DFT results

At the r²SCAN on HSE06 geometries level, the Be–As complex (Be$_\text{Ga}$–As$_\text{Ga}$) in GaAs (charge 0, spin 1/2, about Cs symmetry, nucleus: As with 4 As at 2.52 to 2.58 Å, part of the defect, 2.58 Å from the atom with the most spin) (remark: the isotropic part lacks core polarization; in a test radical the isotropic part was over 25% off the all-electron value) shows an isotropic part of the ⁷⁵As hyperfine interaction of 2696 MHz and a b(⁷⁵As) (anisotropic hf term, A∥ = a + 2b) of 3.81 MHz.